Calculations on the aluminum interstitial (Al_i) in trigonal ordered ZnTe0.8Se0.2 (space group P3m1, no. 156) with r2SCAN+rVV10 (remark: with one Zn atom pushed out of its site) yield a ΔV_rel(Al_i) of 30.3 Å³.